First-principles data

compound, symmetry, case, theory, remark, A_iso(⁴⁷Ti) [MHz], "axial component of the ⁴⁷Ti hyperfine tensor, (A∥ − a_iso)/2 [MHz]"
anatase TiO2, I41/amd, "Fe on Ti's site, charge 0, spin 2, about D2d symmetry, nucleus: Ti with 6 O at 1.88 to 2.01 Å, 3.04 Å from the atom with the most spin, mean of 4 alike", DD-PBE0 on HSE06 geometries, hardly checked against measurements for such a metal, -0.77, -0.23